Calculated properties

## BaPr2MnS5 [I4/mcm]
DFT-r2SCAN results
sulfur 3p band centre (filled states only, valence band top at zero): -2.40 eV

## CrSbSe3 [P2_1/m]
r2SCAN+rVV10 results
selenium 4p band centre (filled states only, valence band top at zero): -3.58 eV

## CsEr2Ag3Te5 [Cmcm]
r2SCAN+rVV10 results
tellurium 5s band centre (filled states only, valence band top at zero): -11.24 eV
Te 5p orbital occupancy per atom: 4.8
tellurium 5p band centre (filled states only, valence band top at zero): -2.62 eV

## BaLaMnTe4 [P2_1/m]
r2SCAN+rVV10 results
manganese 3d band centre (filled states only, valence band top at zero): -3.37 eV
Te 5s orbital occupancy per atom: 1.8
tellurium 5s band centre (filled states only, valence band top at zero): -10.85 eV
Te 5p orbital occupancy per atom: 4.8
tellurium 5p band centre (filled states only, valence band top at zero): -2.43 eV

## Tl4CdBr6 [P4/mnc]
r2SCAN+rVV10 results
bromine 4p band centre (filled states only, valence band top at zero): -1.68 eV

## La2ZnSnSe5 [Cmc2_1]
r2SCAN+rVV10 results
tin 5s band centre (filled states only, valence band top at zero): -5.49 eV
Sn 5p orbital occupancy per atom: 1.7
Se 4p orbital occupancy per atom: 4.7
selenium 4p band centre (filled states only, valence band top at zero): -2.98 eV

## Rb2GeTeSe2 [C2/m]
r2SCAN+rVV10 results
tellurium 5s band centre (filled states only, valence band top at zero): -9.76 eV
Te 5p orbital occupancy per atom: 4.7
tellurium 5p band centre (filled states only, valence band top at zero): -0.99 eV
Se 4p orbital occupancy per atom: 4.7
selenium 4p band centre (filled states only, valence band top at zero): -1.87 eV

## Cs2Th(SH)2S2 [P-1]
r2SCAN+rVV10 results
hydrogen 1s band centre (filled states only, valence band top at zero): -4.47 eV
S 3p orbital occupancy per atom: 4.8
sulfur 3p band centre (filled states only, valence band top at zero): -1.39 eV